Calculated properties

With DD-RSH-CAM, we obtain for K2LaBiSe4 (space group #10) a theoretical electronic band gap of 2.73 eV. Calculations on Ag2BaFeV2O8 (space group P-3m1) with r2SCAN yield a theoretical density of 5.573 g cm⁻³, an average nearest-neighbor distance ⟨dNN⟩ of 1.902 Å, an a of 5.614 Å, a lattice constant c of 6.973 Å and an average Ag nearest-neighbor distance of 2.305 Å. With r2SCAN, we obtain for Cs2SrCdAs2 (space group #115) an incompressibility of 22 GPa. With r2SCAN, we obtain for Sr2Ti2AsSbOF2 (space group #107) a formation energy per atom of -2.56 eV/atom. With LDA, we obtain for Sn3Ge2Si (space group #25) a DOS near EF (about ±0.4 eV) of 0.110 states/eV per atom. With HSE12, we obtain for Pt replacing Pd in Ti6PdAu (space group #200) (1 out of 4) a DOS near EF (about ±0.4 eV) of 0.702 states/eV per atom. With PBEsol, we obtain for Mn substituting for Sc in ScAl2Si2 (space group P-3m1) (11.1% Mn) an a of 4.102 Å, a lattice constant c of 6.161 Å, a mean distance between the dopant and its 6 nearest neighbours of 2.694 Å and a ΔV_atom/V_atom of -0.837 %. With HSE06, we obtain for a (100) slab of Mn3B4 (space group #71) (film thickness 7.3 Å) (remark: doubtful: it includes the strain energy of another functional's geometry) a specific surface energy of 2.73 J m-2. With r2SCAN, we obtain for Cr substituting for Nb in rock-salt NbC (space group Fm-3m) (1 in 16) (remark: doubtful) a substitutional energy of 1.88 eV. With OFR2, we obtain for Na replacing Mo in VMoO5 (space group #85) (1 out of 4) a DOS near EF (about ±0.4 eV) of 0.367 states/eV per atom, a net spin magnetic moment per cell of 0.000 μB and a maximum site-projected spin moment of 0.000 μB. Calculations on Sr6TeS4Se (space group C2/m) with r2SCAN yield a hole conductivity effective mass (directional harmonic mean) of 0.546 m_e and a formation energy referenced to the C2/m phases of Sr6S5Se and Sr6Te5Se of 28.48 meV per atom. With optB88-vdW, we obtain for Br replacing Te (site 1 of 2) in Y8Bi3SbTe4 (space group #166) (1 out of 8) (remark: doubtful: it includes the strain energy of another functional's geometry) a substitutional energy of 0.46 eV. With PBEsol, we obtain for Ag replacing Mg in Mg2GeO4 (space group #227) (1 out of 16) a net spin magnetic moment per cell of 1 μB and a maximum site-projected spin moment of 0.418 μB. Calculations on a (11-20) slab of RbEuS2 (space group #166) (film thickness 6.2 Å) with PBEsol yield a specific surface energy of 0.63 J m-2. Calculations on a (110) slab of Ca4Al2N (space group #141) (film thickness 6.8 Å) with PBEsol yield a DOS near EF (about ±0.2 eV) of 0.661 states/eV per atom. Calculations on a neutral Np-on-Na antisite (site 2 of 3) in Na5NpO6 (space group #12) (36-atom host supercell) with PBEsol (remark: doubtful) yield a maximum site-projected spin moment of 1.960 μB. Calculations on a (110) slab of Nb2W6Mo3 (space group #12) (film thickness 8.8 Å) with r2SCAN yield a work function of 4.37 eV. With HSE06, we obtain for the (100) surface of NbW3Mo6 (space group P21/m) (14.9 Å film) a theoretical electronic band gap of 0.00 eV. With r2SCAN, we obtain for Mg substituting for Nb in GdNbO4 (space group C2/c) (1 in 4) a net spin magnetic moment per cell of 25 μB and a maximum site-projected spin moment of 6.924 μB. With r2SCAN, we obtain for VMo5Ge2 (space group P-4m2) an a of 4.924 Å and a lattice constant c of 4.852 Å. Calculations on S substituting for N (site 3 of 6) in ZrTiN2 (space group P4mm) (1 in 24) with r2SCAN yield a substitutional energy of 3.35 eV. Calculations on Ta6Mo (space group #139) with HSE06 yield a theoretical electronic band gap of 0.00 eV. With PET-OMAD-S (machine-learned potential), we obtain for AuSn4Sb2 (space group #12) an incompressibility of 38 GPa. Calculations on a neutral P-on-Ga antisite (site 3 of 4) in InGa4BP6 (space group P3m1) (48-atom cell, from the pure elements) with r2SCAN yield an energy of formation of 3.10 eV. Calculations on Ge replacing Sb in La3Mn2Sb3O14 (space group #166) (1 out of 6) with HISS (remark: doubtful: the run may have ended in a false, metastable or unconverged electronic or spin state) yield a theoretical largest Eg near the Fermi energy of 1.909 eV, a theoretical E_LUMO − E_HOMO of 0.000 eV and a maximum site-projected spin moment of 4.307 μB. Calculations on Ta4Os3Ru (space group #5) with r2SCAN yield a formation energy per atom of -0.25 eV/atom. Calculations on a neutral Sr vacancy (next to 8 Ag and 4 Si) in SrAgSi (space group I-4m2) (30-atom cell) with PBEsol yield a DOS near EF (about ±0.4 eV) of 0.522 states/eV per atom. With LDA, we obtain for a neutral native N interstitial in rock-salt ScN (space group #225) (32-atom host supercell) (remark: doubtful: a missing or small moment may come from starting with too little spin, or none) a DOS near EF (about ±0.4 eV) of 0.162 states/eV per atom. With HSE06, we obtain for BaMn2Bi2 (space group P21/m) (remark: not the ground state; doubtful: it relaxed to a cell whose proportions differ from the given one's by over 8%) a theoretical electronic band gap of 0.00 eV. With r2SCAN, we obtain for C replacing As (next to 2 Al and 2 Ga) in Ga5Al3As2Sb6 (space group #6) (1 out of 4) an a of 7.303 Å, a lattice constant b of 4.163 Å, a lattice constant c of 13.90 Å, a mean distance between the dopant and its 4 nearest neighbours of 2.065 Å and a ΔV_atom/V_atom of -3.847 %. Calculations on Bi replacing Si (next to 1 Rh, 1 Si and 7 Y) in Y3RhSi3 (space group #2) (1 out of 12) with MACE-MPA-0 (machine-learned potential) yield a substitutional energy of 0.80 eV. With PBEsol+DMFT, we obtain for Sn replacing Co in CoNi2AuN (space group #123) (1 out of 6) a largest lasting magnetic moment of any d shell in the paramagnetic regime of 1.329 μB and a highest instantaneous on-site magnetic moment of the d electrons of 1.713 μB.